Computed values

SOGGA run on TiSn2Pt2Se10 [P3m1], neutral vacant Sn site (site 1 of 2), simulation box of 45 atoms (remark: doubtful) finished: total spin magnetic moment of the cell = 0.180 μB, largest on-site spin moment = 0.032 μB
mBJ run on BPSe4 [I-4], neutral Se-on-B antisite, 30-atom cell (remark: doubtful) finished: total spin magnetic moment of the cell = 1 μB, largest on-site spin moment = 0.284 μB
r2SCAN+D3(BJ)-ATM run on cubic antiperovskite Ca3GeO, Ti substituting for Ca, 1 in every 24 substituted finished: total spin magnetic moment of the cell = 2.03 μB, largest on-site spin moment = 1.402 μB
PBEsol run on In2GaBP4 [Pm], neutral interstitial Li atom, simulation box of 32 atoms (remark: doubtful) finished: total spin magnetic moment of the cell = 0.500 μB, largest on-site spin moment = 0.094 μB